DFT results

compound; space group; method; remark; theoretical lowest direct band-gap energy E_dir [eV]
YInTeSe; R3m; DFT-PBEsol; doubtful: the gap is so narrow that the bands may be crossed or inverted; 0.988